{"compound": "LiMg7", "space_group": "P-6m2", "system": "Pb_Mg center (site 2 of 3), 1 in 21", "method": "GGA-PBEsol", "remark": "doubtful", "substitution energy [eV]": -0.41}
{"compound": "ordered Mg0.4Zn0.6Te", "space_group": "R3m", "method": "GGA-PBEsol", "lattice parameter a [angstrom]": 4.373, "c-axis length [angstrom]": 54.31, "mass density [g cm⁻³]": 4.889, "average nearest-neighbour interatomic distance [angstrom]": 2.666, "shortest interatomic contact [angstrom]": 2.625}
{"compound": "CuNPRbTi", "space_group": "Pmm2", "method": "GGA-PBEsol", "mixing energy relative to RbCuTiN2 and RbCuTiP2 in the P-4m2 structure [meV per atom]": 13.82}
{"compound": "PtPdGeSi", "space_group": "Pmn21", "system": "(100) surface, 5.4 Å film", "method": "r2SCAN+rVV10", "work function φ [eV]": 4.77}
{"compound": "PtSSe3Sn", "space_group": "Pm", "method": "MACE-MPA-0+D3(BJ) (machine-learned potential)", "enthalpy of formation [eV atom⁻¹]": -0.41}
{"compound": "NbSi2Zr", "space_group": "Pmc21", "method": "GGA-PBE", "mean density of states in a window of roughly ±0.4 eV centred on E_F [states/eV per atom]": 0.484}
{"compound": "C6HfNb3Ti2", "space_group": "C2/m", "method": "PET-OMat-S (machine-learned potential)", "enthalpy of formation [eV atom⁻¹]": -0.74}
{"compound": "CoNi2", "space_group": "P-3m1", "system": "(0001) surface plane, 12.0 Å film", "method": "GGA-PBEsol", "average nearest-neighbour interatomic distance [angstrom]": 2.433, "slab thickness between the outermost nuclei [angstrom]": 9.967, "shortest interatomic contact [angstrom]": 2.424}
{"compound": "BrGeNSn", "system": "isolated sheet", "method": "HSEsol", "calculated bandgap energy [eV]": 1.33}
{"compound": "GeSnV", "space_group": "Fdd2", "system": "(0 1 0) surface plane, 9.0 Å film", "method": "GGA-PBEsol", "surface energy σ [J m-2]": 1.16}
{"compound": "PdAuSn8", "system": "(010) film, about 12 Å thick (on the ordered crystal's own axes)", "method": "GGA-PBE", "mean density of states in a window of roughly ±0.2 eV centred on E_F [states/eV per atom]": 0.468}
{"compound": "BiClInP", "space_group": "R3m", "method": "SevenNet-l3i5+D3(BJ) (machine-learned potential)", "polycrystalline shear modulus in the Voigt-Reuss-Hill approximation [GPa]": 9.39, "Young's modulus (Voigt–Reuss–Hill average) [GPa]": 26.00, "second-order elastic constant C11 [GPa]": 52.28, "second-order elastic constant C12 [GPa]": 26.48, "second-order elastic constant C13 [GPa]": 32.54, "second-order elastic constant C33 [GPa]": 48.80}
{"compound": "AlGa2N2P", "space_group": "Cm", "system": "Zn_Al center (site 2 of 2), 16.7% Zn", "method": "GGA-PBE", "lattice parameter a [angstrom]": 12.88, "unit cell dimension b [angstrom]": 3.353, "c-axis length [angstrom]": 8.210, "avg. dopant–NN distance (3 neighbors) [angstrom]": 2.165, "change in average atomic volume [%]": 0.022}
{"compound": "ordered Mo0.5W0.5Se2", "space_group": "P-3m1", "method": "PBE+D3(BJ)", "lattice parameter a [angstrom]": 3.277, "c-axis length [angstrom]": 25.50}
{"compound": "B2N3Sc", "space_group": "C2/m", "method": "GGA-PBE", "lattice parameter a [angstrom]": 12.22, "unit cell dimension b [angstrom]": 2.608, "c-axis length [angstrom]": 7.718, "mass density [g cm⁻³]": 3.292, "average nearest-neighbour interatomic distance [angstrom]": 1.583, "interaxial angle β in the conventional cell [°]": 117.0}
{"compound": "BiGe2Sb3Te8", "space_group": "Pm", "method": "DFT-LDA", "remark": "doubtful: the gap is so narrow that the bands may be inverted", "conduction-band effective mass [m_e]": 0.11}
{"compound": "ordered Cd0.5Hg0.5Se", "space_group": "P-4m2", "method": "PET-OMat-S (machine-learned potential)", "volume [Å^3/atom]": 30.4}
{"compound": "fcc Cu", "method": "r²SCAN", "mean density of states in a window of roughly ±0.4 eV centred on E_F [states/eV per atom]": 0.313}
{"compound": "AlB3In2N6", "space_group": "P31m", "method": "PET-MAD-S 1.6 (machine-learned potential)", "remark": "doubtful: the cell and its end members may not have kept one structure", "mixing energy relative to AlBN2 and InBN2 in the P3m1 structure [meV per atom]": 15.31}
{"compound": "InGaS3", "space_group": "R32", "system": "(10-10) surface, 3.7 Å film", "method": "GGA-PBE", "remark": "doubtful: it includes the strain energy of another functional's geometry", "surface energy σ [J m-2]": -0.02}
{"compound": "AsCu2", "space_group": "P4/nmm", "system": "(1 0 0) surface plane, 5.6 Å film", "method": "r2SCAN+rVV10", "remark": "doubtful: it includes the strain energy of another functional's geometry", "surface energy σ [J m-2]": 1.16}
{"compound": "AsIn3P2", "space_group": "Cmc21", "method": "PET-OMAD-S (machine-learned potential)", "compression modulus [GPa]": 61}
{"compound": "AlAs10Ga8In", "space_group": "P-4", "method": "r²SCAN", "remark": "doubtful: it includes the strain energy of another functional's geometry", "mixing energy relative to Ga4AlAs5 and Ga4InAs5 in the I-4 structure [meV per atom]": 2.200}
{"compound": "CuPt", "system": "(11-20) surface slab, about 10 Å thick ({110} on the underlying cubic axes), with Ni for the outermost Cu", "method": "GGA-PBE", "net magnetization [Bohr magnetons per atom]": 0.17}